Crystal; Space group; Case; Theory; Result
OsTeSe; Pmn2₁, #31; lattice parameters set to FeTeSe values; MACE-MPA-0 (machine-learned potential); "GH 80.10 GPa; E_VRH 218.8 GPa; polycrystalline Poisson's ratio ν (Hill average) 0.366; longitudinal sound speed in the polycrystalline material 5.676 km s⁻¹; transverse acoustic velocity vT in polycrystalline form 2.609 km s⁻¹; elastic Debye temperature θD 329.9 K"
PbSnSe₂; R-3m, #166; -; PET-OMat-S (machine-learned potential); enthalpy of formation -0.50 eV atom⁻¹